Relaxed structures from a DFT study of N2 adsorbed on Mo(110) precovered with 1.7 C6H6 per nm²

They can include metastable forms and reference structures, such as a clean host or a free molecule. Learned potentials proposed many of the starting structures, and made any amorphous part.

A slab (C18H18Mo100N2), relaxed in rev-vdW-DF2 with the first 50 atoms held:
138
Lattice="13.6343 0 0 -4.5448 12.8545 0 0 0 22.5" pbc="T T F"
Mo 0 0 6
Mo 2.727 0 6
Mo 5.454 0 6
Mo 8.181 0 6
Mo 10.907 0 6
Mo -0.909 2.571 6
Mo 1.818 2.571 6
Mo 4.545 2.571 6
Mo 7.272 2.571 6
Mo 9.998 2.571 6
Mo -1.818 5.142 6
Mo 0.909 5.142 6
Mo 3.636 5.142 6
Mo 6.363 5.142 6
Mo 9.089 5.142 6
Mo -2.727 7.713 6
Mo 0 7.713 6
Mo 2.727 7.713 6
Mo 5.454 7.713 6
Mo 8.181 7.713 6
Mo -3.636 10.284 6
Mo -0.909 10.284 6
Mo 1.818 10.284 6
Mo 4.545 10.284 6
Mo 7.272 10.284 6
Mo 0.909 1.286 8.226
Mo 3.636 1.286 8.226
Mo 6.363 1.286 8.226
Mo 9.089 1.286 8.226
Mo 11.816 1.286 8.226
Mo 0 3.856 8.226
Mo 2.727 3.856 8.226
Mo 5.454 3.856 8.226
Mo 8.181 3.856 8.226
Mo 10.907 3.856 8.226
Mo -0.909 6.427 8.226
Mo 1.818 6.427 8.226
Mo 4.545 6.427 8.226
Mo 7.272 6.427 8.226
Mo 9.999 6.427 8.226
Mo -1.818 8.998 8.226
Mo 0.909 8.998 8.226
Mo 3.636 8.998 8.226
Mo 6.363 8.998 8.226
Mo 9.089 8.998 8.226
Mo -2.727 11.569 8.226
Mo 0 11.569 8.226
Mo 2.727 11.569 8.226
Mo 5.454 11.569 8.226
Mo 8.181 11.569 8.226
Mo 2.753 0.007 10.431
Mo 1.794 2.578 10.444
Mo 7.283 2.57 10.432
Mo 12.713 2.576 10.445
Mo 0.915 5.132 10.439
Mo 9.101 5.137 10.433
Mo 3.624 5.158 10.442
Mo 2.74 7.713 10.436
Mo 5.462 7.706 10.448
Mo 8.178 7.683 10.434
Mo 0.921 12.851 10.43
Mo 6.375 12.852 10.442
Mo 0.018 0 10.483
Mo 8.176 0.011 10.461
Mo 4.547 2.582 10.477
Mo 9.986 2.567 10.471
Mo -1.811 5.141 10.478
Mo 6.37 5.117 10.466
Mo 0.018 7.705 10.471
Mo 10.899 7.718 10.478
Mo -3.635 10.281 10.472
Mo -0.92 10.276 10.469
Mo 1.803 10.279 10.458
Mo 4.529 10.294 10.461
Mo 7.279 10.278 10.468
Mo 9.133 1.221 12.559
Mo 0.919 1.302 12.58
Mo 3.584 1.258 12.556
Mo 11.819 1.294 12.597
Mo 5.439 3.835 12.552
Mo 4.555 6.414 12.58
Mo -0.887 6.461 12.584
Mo 7.266 6.461 12.628
Mo -1.76 8.975 12.649
Mo 0.968 8.998 12.588
Mo 3.644 8.981 12.57
Mo 6.334 8.996 12.581
Mo 9.047 8.993 12.602
Mo 5.476 11.547 12.606
Mo -2.712 11.612 12.617
Mo 6.372 1.253 12.66
Mo 2.775 3.84 12.731
Mo 8.16 3.845 12.687
Mo 10.908 3.818 12.652
Mo 0.044 3.861 12.704
Mo 1.829 6.423 12.69
Mo 10.009 6.392 12.702
Mo 0.059 11.566 12.673
Mo 8.115 11.62 12.681
Mo 2.768 11.562 12.765
N 9.474 10.669 13.937
N -3.09 9.882 13.964
C 4.686 0.406 14.597
C 0.335 5.685 14.644
H 3.775 1.002 14.832
C 5.959 1.086 14.845
C 9.624 3.828 14.765
C 10.475 5.015 14.769
C 7.616 5.274 14.766
C 2.801 5.502 14.805
C 8.463 6.459 14.776
C 7.146 0.284 14.886
C 1.39 3.449 14.889
C 2.709 4.047 14.914
C 8.197 3.963 14.908
C 0.198 4.244 14.883
H -0.537 6.313 14.92
C 1.626 6.325 14.881
C 9.89 6.326 14.917
C 1.224 11.057 14.867
C 2.533 11.688 14.949
C 0.02 11.834 14.868
H 10.063 2.893 15.127
H 6.582 5.39 15.106
H 3.753 5.957 15.116
H 8.021 7.396 15.127
H 8.076 0.743 15.24
H 1.305 2.413 15.236
H 11.48 4.903 15.165
H 1.157 10.013 15.195
H 5.945 2.064 15.332
H 1.679 7.31 15.347
H -0.899 11.421 15.29
H 7.639 3.184 15.427
H 3.519 3.507 15.412
H -0.671 3.843 15.409
H 10.455 7.122 15.405
H 3.349 11.147 15.433

A slab (C18H18Mo100N2), relaxed in rev-vdW-DF2 with the first 50 atoms held:
138
Lattice="13.6343 0 0 -4.5448 12.8545 0 0 0 22.5" pbc="T T F"
Mo 0 0 6
Mo 2.727 0 6
Mo 5.454 0 6
Mo 8.181 0 6
Mo 10.907 0 6
Mo -0.909 2.571 6
Mo 1.818 2.571 6
Mo 4.545 2.571 6
Mo 7.272 2.571 6
Mo 9.998 2.571 6
Mo -1.818 5.142 6
Mo 0.909 5.142 6
Mo 3.636 5.142 6
Mo 6.363 5.142 6
Mo 9.089 5.142 6
Mo -2.727 7.713 6
Mo 0 7.713 6
Mo 2.727 7.713 6
Mo 5.454 7.713 6
Mo 8.181 7.713 6
Mo -3.636 10.284 6
Mo -0.909 10.284 6
Mo 1.818 10.284 6
Mo 4.545 10.284 6
Mo 7.272 10.284 6
Mo 0.909 1.286 8.226
Mo 3.636 1.286 8.226
Mo 6.363 1.286 8.226
Mo 9.089 1.286 8.226
Mo 11.816 1.286 8.226
Mo 0 3.856 8.226
Mo 2.727 3.856 8.226
Mo 5.454 3.856 8.226
Mo 8.181 3.856 8.226
Mo 10.907 3.856 8.226
Mo -0.909 6.427 8.226
Mo 1.818 6.427 8.226
Mo 4.545 6.427 8.226
Mo 7.272 6.427 8.226
Mo 9.999 6.427 8.226
Mo -1.818 8.998 8.226
Mo 0.909 8.998 8.226
Mo 3.636 8.998 8.226
Mo 6.363 8.998 8.226
Mo 9.089 8.998 8.226
Mo -2.727 11.569 8.226
Mo 0 11.569 8.226
Mo 2.727 11.569 8.226
Mo 5.454 11.569 8.226
Mo 8.181 11.569 8.226
Mo 2.759 0.013 10.438
Mo 7.289 2.577 10.45
Mo 10.004 2.555 10.449
Mo -1.808 5.138 10.434
Mo 3.637 5.126 10.44
Mo 0.019 7.717 10.447
Mo 5.458 7.711 10.432
Mo 8.156 7.706 10.421
Mo 1.802 10.282 10.449
Mo 0.924 12.849 10.441
Mo 8.176 0.013 10.454
Mo 1.798 2.588 10.456
Mo 4.568 2.565 10.473
Mo 12.707 2.569 10.455
Mo 6.343 5.137 10.46
Mo 9.085 5.14 10.471
Mo 0.9 5.155 10.463
Mo -2.723 7.711 10.48
Mo 2.739 7.695 10.465
Mo -3.63 10.276 10.47
Mo -0.918 10.282 10.473
Mo 4.539 10.29 10.473
Mo 7.293 10.275 10.465
Mo -4.527 12.844 10.472
Mo 6.371 12.845 10.462
Mo 0.933 1.293 12.588
Mo 3.585 1.301 12.592
Mo 9.116 1.274 12.582
Mo 11.846 1.282 12.6
Mo 5.477 3.849 12.598
Mo 8.18 3.829 12.56
Mo 2.756 3.854 12.567
Mo 1.825 6.39 12.589
Mo 9.985 6.404 12.569
Mo 9.082 8.936 12.609
Mo -1.748 8.996 12.634
Mo 0.947 8.977 12.586
Mo 3.591 8.989 12.583
Mo -2.712 11.637 12.622
Mo 5.466 11.573 12.581
Mo 6.365 1.27 12.684
Mo 10.928 3.84 12.695
Mo -0.897 6.409 12.686
Mo 4.564 6.423 12.681
Mo 7.313 6.418 12.73
Mo 6.343 8.96 12.677
Mo 0.067 11.576 12.668
Mo 8.128 11.591 12.666
Mo 0.023 3.825 12.757
Mo 2.788 11.554 12.762
N 9.492 10.669 13.93
N -3.091 9.854 13.961
C 4.76 0.481 14.614
C 11.112 5.617 14.621
C 4.716 8.12 14.615
C 5.755 5.88 14.809
C 7.217 0.285 14.865
H 3.869 1.103 14.861
C 6.05 1.119 14.87
C 12.144 3.379 14.885
C -0.167 3.978 14.942
C 10.959 4.186 14.882
C -0.064 5.428 14.874
H 10.228 6.24 14.878
C -1.232 6.259 14.876
C 7.08 6.488 14.926
C 4.568 6.691 14.867
C 7.168 7.934 14.904
H 3.818 8.73 14.862
C 6.005 8.765 14.872
C 1.236 11.099 14.892
C 2.561 11.691 14.947
C 0.057 11.906 14.869
H 5.668 4.835 15.138
H 8.164 0.724 15.203
H 12.058 2.34 15.223
H 0.879 5.872 15.215
H 1.141 10.058 15.221
H 6.087 2.101 15.344
H 10.046 3.807 15.346
H 3.662 6.301 15.335
H -1.198 7.246 15.34
H 8.106 8.381 15.251
H 6.041 9.758 15.324
H -0.876 11.522 15.285
H 0.637 3.417 15.422
H 7.865 5.926 15.437
H 3.363 11.136 15.442

A slab (C18H18Mo100N2), relaxed in rev-vdW-DF2 with the first 50 atoms held:
138
Lattice="13.6343 0 0 -4.5448 12.8545 0 0 0 22.5" pbc="T T F"
Mo 0 0 6
Mo 2.727 0 6
Mo 5.454 0 6
Mo 8.181 0 6
Mo 10.907 0 6
Mo -0.909 2.571 6
Mo 1.818 2.571 6
Mo 4.545 2.571 6
Mo 7.272 2.571 6
Mo 9.998 2.571 6
Mo -1.818 5.142 6
Mo 0.909 5.142 6
Mo 3.636 5.142 6
Mo 6.363 5.142 6
Mo 9.089 5.142 6
Mo -2.727 7.713 6
Mo 0 7.713 6
Mo 2.727 7.713 6
Mo 5.454 7.713 6
Mo 8.181 7.713 6
Mo -3.636 10.284 6
Mo -0.909 10.284 6
Mo 1.818 10.284 6
Mo 4.545 10.284 6
Mo 7.272 10.284 6
Mo 0.909 1.286 8.226
Mo 3.636 1.286 8.226
Mo 6.363 1.286 8.226
Mo 9.089 1.286 8.226
Mo 11.816 1.286 8.226
Mo 0 3.856 8.226
Mo 2.727 3.856 8.226
Mo 5.454 3.856 8.226
Mo 8.181 3.856 8.226
Mo 10.907 3.856 8.226
Mo -0.909 6.427 8.226
Mo 1.818 6.427 8.226
Mo 4.545 6.427 8.226
Mo 7.272 6.427 8.226
Mo 9.999 6.427 8.226
Mo -1.818 8.998 8.226
Mo 0.909 8.998 8.226
Mo 3.636 8.998 8.226
Mo 6.363 8.998 8.226
Mo 9.089 8.998 8.226
Mo -2.727 11.569 8.226
Mo 0 11.569 8.226
Mo 2.727 11.569 8.226
Mo 5.454 11.569 8.226
Mo 8.181 11.569 8.226
Mo 2.742 0.018 10.425
Mo 10.917 0.011 10.436
Mo 7.27 2.567 10.437
Mo 12.707 2.575 10.449
Mo 0.912 5.133 10.434
Mo 9.097 5.135 10.435
Mo 3.625 5.167 10.447
Mo 2.73 7.714 10.433
Mo 8.18 7.681 10.423
Mo 4.545 10.292 10.437
Mo 0.015 0.003 10.489
Mo 1.792 2.576 10.458
Mo 4.529 2.592 10.461
Mo 9.977 2.571 10.473
Mo -1.815 5.141 10.479
Mo 6.373 5.126 10.454
Mo 0.011 7.71 10.471
Mo 5.448 7.711 10.462
Mo 10.895 7.718 10.475
Mo -0.925 10.291 10.471
Mo 1.822 10.26 10.456
Mo 7.269 10.287 10.48
Mo 9.988 10.277 10.467
Mo 0.934 12.845 10.461
Mo 3.657 12.847 10.464
Mo 3.63 1.231 12.563
Mo 9.075 1.247 12.558
Mo 0.924 1.323 12.582
Mo 6.347 1.3 12.571
Mo 11.812 1.301 12.585
Mo 5.44 3.821 12.557
Mo 4.557 6.381 12.572
Mo -0.89 6.467 12.584
Mo 7.264 6.451 12.626
Mo 0.9 9.043 12.591
Mo 6.364 8.959 12.574
Mo 9.053 9.008 12.597
Mo -2.673 11.621 12.636
Mo 0.011 11.59 12.594
Mo 2.768 3.836 12.725
Mo 8.156 3.845 12.713
Mo 10.904 3.823 12.654
Mo 0.032 3.873 12.709
Mo 1.832 6.426 12.661
Mo 10.006 6.397 12.703
Mo -1.766 8.977 12.667
Mo 3.623 9.019 12.669
Mo 2.69 11.588 12.75
Mo 5.444 11.561 12.693
Mo 8.149 11.644 12.651
N -3.104 9.918 13.954
N 9.437 10.668 13.961
C 0.337 5.676 14.637
C 5.197 9.754 14.614
C 9.629 3.833 14.778
C 10.475 5.024 14.775
C 7.613 5.269 14.783
C 2.803 5.489 14.767
C 1.631 6.323 14.847
C 8.456 6.455 14.777
C 2.742 9.997 14.832
C 1.389 3.44 14.89
C 2.706 4.038 14.906
C 8.2 3.961 14.932
C 0.199 4.238 14.889
H -0.53 6.307 14.924
C 9.884 6.333 14.917
C 3.893 9.135 14.851
H 6.069 9.114 14.874
C 5.381 11.179 14.884
C 2.878 11.443 14.933
C 4.216 12.011 14.889
H 10.076 2.902 15.14
H 6.579 5.381 15.122
H 3.764 5.932 15.074
H 8.014 7.395 15.12
H 8.867 0.19 15.237
H 1.311 2.404 15.237
H 11.482 4.919 15.172
H 1.78 9.583 15.162
H 1.678 7.293 15.343
H 3.836 8.165 15.348
H 6.304 11.532 15.348
H 7.636 3.172 15.428
H 3.525 3.492 15.377
H -0.672 3.841 15.413
H 10.444 7.134 15.402
H 2.081 12.01 15.418

A slab (C18H18Mo100N2), relaxed in rev-vdW-DF2 with the first 50 atoms held:
138
Lattice="13.6343 0 0 -4.5448 12.8545 0 0 0 22.5" pbc="T T F"
Mo 0 0 6
Mo 2.727 0 6
Mo 5.454 0 6
Mo 8.181 0 6
Mo 10.907 0 6
Mo -0.909 2.571 6
Mo 1.818 2.571 6
Mo 4.545 2.571 6
Mo 7.272 2.571 6
Mo 9.998 2.571 6
Mo -1.818 5.142 6
Mo 0.909 5.142 6
Mo 3.636 5.142 6
Mo 6.363 5.142 6
Mo 9.089 5.142 6
Mo -2.727 7.713 6
Mo 0 7.713 6
Mo 2.727 7.713 6
Mo 5.454 7.713 6
Mo 8.181 7.713 6
Mo -3.636 10.284 6
Mo -0.909 10.284 6
Mo 1.818 10.284 6
Mo 4.545 10.284 6
Mo 7.272 10.284 6
Mo 0.909 1.286 8.226
Mo 3.636 1.286 8.226
Mo 6.363 1.286 8.226
Mo 9.089 1.286 8.226
Mo 11.816 1.286 8.226
Mo 0 3.856 8.226
Mo 2.727 3.856 8.226
Mo 5.454 3.856 8.226
Mo 8.181 3.856 8.226
Mo 10.907 3.856 8.226
Mo -0.909 6.427 8.226
Mo 1.818 6.427 8.226
Mo 4.545 6.427 8.226
Mo 7.272 6.427 8.226
Mo 9.999 6.427 8.226
Mo -1.818 8.998 8.226
Mo 0.909 8.998 8.226
Mo 3.636 8.998 8.226
Mo 6.363 8.998 8.226
Mo 9.089 8.998 8.226
Mo -2.727 11.569 8.226
Mo 0 11.569 8.226
Mo 2.727 11.569 8.226
Mo 5.454 11.569 8.226
Mo 8.181 11.569 8.226
Mo 8.185 0.001 10.433
Mo 7.276 2.544 10.428
Mo 1.829 2.573 10.432
Mo -2.702 7.723 10.434
Mo 0.009 7.708 10.429
Mo 5.461 7.711 10.444
Mo 1.818 10.279 10.429
Mo 7.272 10.277 10.432
Mo 9.977 10.294 10.45
Mo 9.09 12.848 10.445
Mo 2.716 0.017 10.455
Mo 10.911 0 10.475
Mo -0.896 2.565 10.469
Mo 4.564 2.556 10.466
Mo 9.988 2.587 10.472
Mo 0.893 5.139 10.454
Mo 6.372 5.134 10.474
Mo 9.089 5.141 10.477
Mo 11.804 5.14 10.471
Mo 3.616 5.154 10.455
Mo 2.722 7.729 10.458
Mo 8.2 7.71 10.487
Mo -0.91 10.3 10.483
Mo 4.538 10.283 10.469
Mo 0.915 12.826 10.459
Mo 3.629 1.293 12.577
Mo 11.807 1.313 12.591
Mo 2.726 3.844 12.57
Mo 8.122 3.817 12.613
Mo 10.953 3.829 12.649
Mo 0.052 3.854 12.585
Mo 5.407 3.871 12.578
Mo 4.563 6.41 12.604
Mo 10.02 6.476 12.622
Mo -1.858 8.997 12.563
Mo 3.674 8.957 12.577
Mo 6.354 9.013 12.597
Mo 9.098 9.02 12.582
Mo 5.488 11.511 12.593
Mo 0.003 11.587 12.577
Mo 9.076 1.231 12.688
Mo 0.907 1.281 12.693
Mo 6.352 1.315 12.726
Mo -0.847 6.433 12.669
Mo 7.209 6.48 12.682
Mo 0.928 8.972 12.656
Mo 2.717 11.578 12.653
Mo 8.195 11.577 12.704
Mo 1.859 6.413 12.759
Mo -2.688 11.555 12.752
N 8.547 5.501 13.926
N 9.646 4.76 13.962
C 13.004 0.565 14.633
C -0.702 8.19 14.596
C 4.27 12.312 14.621
H -1.596 8.808 14.837
C 0.589 8.836 14.844
C 2.967 11.687 14.845
C 1.809 12.536 14.798
C 1.826 0.342 14.854
C 8.984 0.885 14.885
C 6.477 1.133 14.914
C 0.667 1.184 14.888
H 12.134 1.205 14.892
C 7.81 1.704 14.887
C 0.32 5.955 14.874
C 1.646 6.549 14.941
C -0.861 6.764 14.866
C 1.753 7.996 14.862
C 9.463 11.168 14.903
C -2.839 11.745 14.937
H 5.137 11.668 14.885
C 8.289 11.987 14.889
H 0.849 12.11 15.122
H 2.781 0.778 15.174
H 7.909 2.739 15.233
H 0.226 4.916 15.213
H 2.703 8.428 15.202
H 9.362 10.133 15.249
H 0.728 2.175 15.34
H -1.789 6.382 15.296
H 0.62 9.811 15.335
H 2.911 10.709 15.326
H 9.89 1.254 15.367
H 5.68 1.693 15.406
H 2.45 5.991 15.426
H -2.043 11.187 15.436
H 7.387 11.625 15.385
